formula, case, method, remark, lattice thermal conductivity at 300 K (with only the defect's force-constant change) [W/(m K)]
zinc-blende SiC, "sulfur incorporated on the carbon sublattice (S(C)), charge +2, no free-carrier scattering, 1e20 defects/cm³", r2SCAN + T-matrix and Boltzmann transport, this method missed its lab check on dopants that give free carriers; the defect's scattering is probably a little low; may not be converged in the phonon mesh, 372